Calculated properties

According to r²SCAN, π-GdBO3 [C2/c] (temperature: 300) has a four-phonon (4ph) share of scattering among the phonons responsible for heat transport at 300 K from the Peierls–Boltzmann equation in r2SCAN of 4.6 % and a phonon MFP at 50% of cumulative κL at 300 K from the Boltzmann transport equation with r2SCAN of 91.5 nm.

At the r²SCAN level, MgCd2V2O8 [P21/c] (temperature: 300) shows a four-phonon (4ph) share of scattering among the phonons responsible for heat transport at 300 K from the Peierls–Boltzmann equation in r2SCAN of 24.4 % and a phonon MFP at 50% of cumulative κL at 300 K from the Boltzmann transport equation with r2SCAN of 1.5 nm.

According to r²SCAN, LaBiHf2O7 [Cc] (temperature: 300) has a four-phonon (4ph) share of scattering among the phonons responsible for heat transport at 300 K from the Peierls–Boltzmann equation in r2SCAN of 15.6 % and a phonon MFP at 50% of cumulative κL at 300 K from the Boltzmann transport equation with r2SCAN of 10.1 nm.

According to r²SCAN, RbIrTaO6 [Imm2] (temperature: 300) has a four-phonon (4ph) share of scattering among the phonons responsible for heat transport at 300 K from the Peierls–Boltzmann equation in r2SCAN of 13.0 % and a phonon MFP at 50% of cumulative κL at 300 K from the Boltzmann transport equation with r2SCAN of 3.5 nm.

According to r²SCAN, Ta2O5 [C2/c] (temperature: 300) has a four-phonon (4ph) share of scattering among the phonons responsible for heat transport at 300 K from the Peierls–Boltzmann equation in r2SCAN of 10.6 % and a phonon MFP at 50% of cumulative κL at 300 K from the Boltzmann transport equation with r2SCAN of 13.4 nm.

According to r²SCAN, FeAl3N4 [P-43m] (temperature: 300) has a four-phonon (4ph) share of scattering among the phonons responsible for heat transport at 300 K from the Peierls–Boltzmann equation in r2SCAN of 2.4 % and a phonon MFP at 50% of cumulative κL at 300 K from the Boltzmann transport equation with r2SCAN of 262.2 nm.

According to r²SCAN, MgNiO2 [R-3m] (temperature: 300) has a four-phonon (4ph) share of scattering among the phonons responsible for heat transport at 300 K from the Peierls–Boltzmann equation in r2SCAN of 6.0 %, a phonon MFP at 50% of cumulative κL at 300 K from the Boltzmann transport equation with r2SCAN of 34.8 nm and a r2SCAN lattice thermal conductivity to linear CTE ratio κL/α at 300 K of 2.36 MW/m.

According to r²SCAN, MgMnV(BO3)2 [Pnn2] (temperature: 300) has a four-phonon (4ph) share of scattering among the phonons responsible for heat transport at 300 K from the Peierls–Boltzmann equation in r2SCAN of 4.3 % and a phonon MFP at 50% of cumulative κL at 300 K from the Boltzmann transport equation with r2SCAN of 50.5 nm.

At the r²SCAN level, LiAgV2Te3 [P63mc] (temperature: 300) shows a four-phonon (4ph) share of scattering among the phonons responsible for heat transport at 300 K from the Peierls–Boltzmann equation in r2SCAN of 10.5 % and a phonon MFP at 50% of cumulative κL at 300 K from the Boltzmann transport equation with r2SCAN of 31.1 nm.

At the r²SCAN level, FeAl4N5 [I-4] (temperature: 300) shows a four-phonon (4ph) share of scattering among the phonons responsible for heat transport at 300 K from the Peierls–Boltzmann equation in r2SCAN of 1.9 % and a phonon MFP at 50% of cumulative κL at 300 K from the Boltzmann transport equation with r2SCAN of 306.5 nm.

At the r²SCAN level, cubic Gd2O3 (temperature: 300) shows a four-phonon (4ph) share of scattering among the phonons responsible for heat transport at 300 K from the Peierls–Boltzmann equation in r2SCAN of 2.5 %.

At the r²SCAN level, chalcopyrite CdSnAs2 [I-42d] (temperature: 300) shows a four-phonon (4ph) share of scattering among the phonons responsible for heat transport at 300 K from the Peierls–Boltzmann equation in r2SCAN of 19.1 %, a phonon MFP at 50% of cumulative κL at 300 K from the Boltzmann transport equation with r2SCAN of 255.7 nm and an increase in κL from natural abundance to isotopically pure at 300 K in r2SCAN of 1.2 %.

According to r²SCAN, CaPtSn2O6 [Cmmm] (temperature: 300) has a four-phonon (4ph) share of scattering among the phonons responsible for heat transport at 300 K from the Peierls–Boltzmann equation in r2SCAN of 5.0 % and a phonon MFP at 50% of cumulative κL at 300 K from the Boltzmann transport equation with r2SCAN of 94.6 nm.

At the r²SCAN level, Cu7MgGe8O24 [P2/m] (temperature: 300) shows a four-phonon (4ph) share of scattering among the phonons responsible for heat transport at 300 K from the Peierls–Boltzmann equation in r2SCAN of 17.0 % and a phonon MFP at 50% of cumulative κL at 300 K from the Boltzmann transport equation with r2SCAN of 14.0 nm.

According to r2SCAN+rVV10, TiOSe [I4/m] (temperature: 300) has a four-phonon (4ph) share of scattering among the phonons responsible for heat transport at 300 K from the Peierls–Boltzmann equation in r2SCAN of 12.0 % and a phonon MFP at 50% of cumulative κL at 300 K from the Boltzmann transport equation with r2SCAN of 19.5 nm.

At the r²SCAN level, Mg6Zn2NiO9 [P-3m1] (temperature: 300, grain: 20) shows a four-phonon (4ph) share of scattering among the phonons responsible for heat transport at 300 K from the Peierls–Boltzmann equation in r2SCAN of 9.9 % and a phonon MFP at 50% of cumulative κL at 300 K from the Boltzmann transport equation with r2SCAN of 11.3 nm.

At the r2SCAN+rVV10 level, NiPtS2Cl2 [P-3m1] (temperature: 300) shows a four-phonon (4ph) share of scattering among the phonons responsible for heat transport at 300 K from the Peierls–Boltzmann equation in r2SCAN of 7.1 % and a phonon MFP at 50% of cumulative κL at 300 K from the Boltzmann transport equation with r2SCAN of 97.0 nm.

According to r²SCAN, InBr3 [P-3] (temperature: 300) has a four-phonon (4ph) share of scattering among the phonons responsible for heat transport at 300 K from the Peierls–Boltzmann equation in r2SCAN of 12.7 % and a phonon MFP at 50% of cumulative κL at 300 K from the Boltzmann transport equation with r2SCAN of 29.5 nm.

At the r²SCAN level, Si15As11 [P2/m] (temperature: 300) shows a four-phonon (4ph) share of scattering among the phonons responsible for heat transport at 300 K from the Peierls–Boltzmann equation in r2SCAN of 9.0 % and a phonon MFP at 50% of cumulative κL at 300 K from the Boltzmann transport equation with r2SCAN of 178.0 nm.

According to r²SCAN, PtSe [P42/mbc] (temperature: 300) has a four-phonon (4ph) share of scattering among the phonons responsible for heat transport at 300 K from the Peierls–Boltzmann equation in r2SCAN of 8.9 % and a phonon MFP at 50% of cumulative κL at 300 K from the Boltzmann transport equation with r2SCAN of 187.3 nm.

At the r²SCAN level, 2H-CuScO2 [P63/mmc] (temperature: 300) shows a four-phonon (4ph) share of scattering among the phonons responsible for heat transport at 300 K from the Peierls–Boltzmann equation in r2SCAN of 11.7 % and a phonon MFP at 50% of cumulative κL at 300 K from the Boltzmann transport equation with r2SCAN of 107.2 nm.

At the r2SCAN+rVV10 level, NiW2Se4Cl2 [P-3m1] (temperature: 300) shows a four-phonon (4ph) share of scattering among the phonons responsible for heat transport at 300 K from the Peierls–Boltzmann equation in r2SCAN of 3.2 % and a phonon MFP at 50% of cumulative κL at 300 K from the Boltzmann transport equation with r2SCAN of 117.3 nm.